First-principles data

| Formula | Symmetry | Functional | Average electron effective mass [m_e] |
|---|---|---|---|
| BiZn₃Ca₃As₂H₃ | #146 | PBEsol+D3 | 0.26 |
| ordered SrCaMgSb₀.₅As₀.₅P | #8 | LDA | 0.30 |
| TlLi₂AsS₄ | #121 | r²SCAN | 0.99 |
| Al₃GaYN₅ | #44 | TASK | 0.55 |